Simulation summary

Ba5Ca (space group Amm2), (110) surface, 9.1 Å film; r2SCAN (remark: doubtful: the cells may differ in a second way, such as a distortion that only some of them made, so their differences needn't come from the stated change); surface energy 0.35 J/m²
scandium indium selenide (Sc₂InSe) (space group R3̄m), substitutional Sn impurity at the In site (Sn(In)), 1 out of 7; PBEsol; density of states within about 0.4 eV of the Fermi level 0.486 states/eV per atom
PdNi4 (space group C2/m), (001) surface, 10.6 Å film; PBEsol; work function 4.74 eV
strontium zirconium manganese oxide (Sr₂ZrMnO₆) (space group Fm3̄m), substitutional K impurity at the Sr site (K(Sr)), 1 out of 8; r2SCAN-L (remark: not the ground state; doubtful: the moment doesn't fit the electron count, so bands are partly filled on this k-mesh); calculated widest gap near the Fermi level 1.747 eV; calculated gap between filled and empty levels 0.000 eV
Mg2InCr3S8 (space group R-3m), Ag substituting for Mg, 1 in 4; SCAN+rVV10 (remark: not the ground state); net spin moment of the cell 17 μB; largest spin moment on one atom 2.975 μB
AgCu₂ intermetallic (space group Fd3̄m), neutral missing Ag atom (v(Ag)), 24 atoms/cell; HSE06; density of states within about 0.4 eV of the Fermi level 0.239 states/eV per atom
MgTe (space group Pmmn), (010) surface, 14.0 Å film; HSE06; mean distance to the nearest neighbour 2.767 Å; distance between the film's outermost nuclei 11.77 Å; shortest distance between two atoms 2.729 Å
Pd₂Sn₃ intermetallic (space group P6₃/mmc), substitutional In impurity at the Pd site (In(Pd)), 1 out of 12; HSE06 (remark: doubtful); substitution energy 1.88 eV
TiTa₆Nb₂ intermetallic (space group P3̄m1), substitutional Mn impurity at the Nb site (Mn(Nb)), 1 out of 8; PBEsol (remark: doubtful); substitution energy 0.12 eV
P₂S₆Th (space group P4₂/m), (100) facet, t_film = 13.9 Å; r2SCAN; calculated band gap 0.00 eV
hafnium zirconium titanium nitride (HfZr₄TiN₆) (space group Pm); v2-sregTM; density of states within about 0.4 eV of the Fermi level 0.351 states/eV per atom
molybdenum rhodium tin germanide (Mo₂Rh₁₂SnGe) (space group I4/mmm); PET-MAD-S 1.6 (machine-learned potential); transverse speed of sound in a polycrystal 3.048 km/s; elastic Debye temperature 418.1 K
lithium ruthenium bismuth oxide (LiRuBi₂O₆) (space group R3), neutral missing Bi atom (v(Bi)) (site 1 of 2), 30-atom supercell, referenced to the pure elements; r2SCAN (remark: not the ground state); formation energy 4.76 eV
thorium zirconium titanium oxide (ThZrTiO₆) (space group Cm); mBEEF; calculated band gap 3.78 eV
ZrPd₆Zn intermetallic (space group P4/mmm), neutral missing Zn atom (v(Zn)), 32-atom supercell, referenced to the pure elements; r2SCAN+D3(BJ); formation energy 2.72 eV
yttrium rhodium phosphide (YRh₃P) (space group I4mm); GAM (remark: doubtful: the average over energy may be far from the value at the Fermi level itself, and can even change the other way); density of states within about 0.4 eV of the Fermi level 0.643 states/eV per atom